First-principles data

low-density a-InGaZnO4 model with ρ = 4.75 g·cm⁻³, Ga atom (bonded to 4 O; 3.56 Å from the defect) at interstitial H (charge +1; as a hydroxyl; nearest metals In at 2.6 Å, In at 2.6 Å, In at 3.0 Å, Ga at 3.0 Å and Zn at 3.3 Å)
functional: HSE06 on r2SCAN geometries
remark: such values missed their lab check; a learned potential made the glass; the sign means little, as η is near 1
quadrupole coupling C_Q of ⁷¹Ga: 15.9 MHz